{"compound": "Y3Hf2N5", "space_group": "C2/m", "method": "r2SCAN", "energy of formation [eV/atom]": -1.98}
{"compound": "MoCoTeO6", "space_group": "No. 18", "method": "r2SCAN+U+rVV10", "shear modulus [GPa]": 36, "Young's modulus [GPa]": 92}
{"compound": "Nb15Mn16Si", "space_group": "Fm-3m", "method": "r2SCAN", "volume [Å³/atom]": 14.0}
{"compound": "Ta3Bi2Cs3O12", "space_group": "No. 12", "method": "r2SCAN", "density [g/cm³]": 6.34, "cohesive energy [eV/atom]": 5.64}
{"compound": "gallium arsenate", "space_group": "No. 82", "method": "HSE06", "computed least direct gap [eV]": 6.03}
{"compound": "BeMgF4", "space_group": "No. 63", "method": "r2SCAN", "energy of formation [eV/atom]": -3.63}
{"compound": "(22-1)-oriented Ba4As2Te surface", "space_group": "No. 9", "method": "r2SCAN+rVV10", "surface energy [J/m2]": 0.66}
{"compound": "thallium(I) arsenate", "space_group": "No. 173", "method": "HSE06", "computed least direct gap [eV]": 3.75, "computed band gap with spin-orbit coupling [eV]": 3.48, "density [g/cm³]": 6.56, "energy above competing phases [meV/atom]": -108}
{"compound": "GdTi4C2O4", "space_group": "P2/m", "system": "(11-2) surface", "method": "r2SCAN", "surface energy [J/m2]": 1.10}
{"compound": "GaInO3", "space_group": "No. 62", "method": "r2SCAN", "density [g/cm³]": 7.35, "cohesive energy [eV/atom]": 4.66}
{"compound": "Rh3LiO6", "space_group": "No. 62", "method": "r2SCAN", "energy of formation [eV/atom]": -1.13}
{"compound": "dibarium ferrite", "space_group": "No. 66", "method": "r2SCAN+U", "lead of parallel spins over the best other order [meV per magnetic atom]": -269}
{"compound": "K2GeP2O8", "space_group": "No. 147", "method": "r2SCAN+rVV10", "density [g/cm³]": 3.17, "energy above competing phases [meV/atom]": 5, "cohesive energy [eV/atom]": 5.10}
{"compound": "zinc silicon nitride", "space_group": "No. 26", "method": "HSE06", "computed least direct gap [eV]": 4.19, "density [g/cm³]": 4.93, "energy above competing phases [meV/atom]": 77}
{"compound": "(011)-oriented Mo2VSi6 surface", "space_group": "No. 71", "method": "r2SCAN", "work function [eV]": 5.02}
{"compound": "(111)-oriented AlTa3Si5 surface", "space_group": "No. 5", "method": "PBEsol", "surface energy [J/m2]": 2.26}
{"compound": "InKSe", "space_group": "No. 186", "system": "neutral vacant Se site, Se-rich", "method": "r2SCAN+rVV10", "defect formation energy [eV]": 3.18}
{"compound": "WTi4Ge3", "space_group": "No. 140", "method": "r2SCAN", "computed band gap [eV]": 0.00}
{"compound": "BaCaH4", "space_group": "P-1", "method": "r2SCAN", "energy of formation [eV/atom]": -0.61}
{"compound": "pseudowollastonite-type BaGeO3", "space_group": "C2/c", "method": "HSE06", "computed least direct gap [eV]": 5.47, "density [g/cm³]": 4.67, "energy above competing phases [meV/atom]": -57, "expt.": "BaGeO3 (hexagonal): density = 4.73 g/cm³"}
{"compound": "Al13Gd9Ca3Si7O44N4", "space_group": "No. 5", "method": "r2SCAN", "remark": "the magnetic order is undecided", "net moment [μB/atom]": 0.09}
{"compound": "ZnIrNbMg", "space_group": "No. 216", "method": "r2SCAN", "energy of formation [eV/atom]": -0.38}
{"compound": "SnKP", "space_group": "No. 186", "method": "r2SCAN+rVV10", "computed band gap [eV]": 1.17}
{"compound": "Pd3Ta2", "space_group": "No. 47", "method": "r2SCAN", "density [g/cm³]": 14.23, "energy above competing phases [meV/atom]": 18, "cohesive energy [eV/atom]": 6.05, "states at Fermi level [per eV per atom]": 0.55}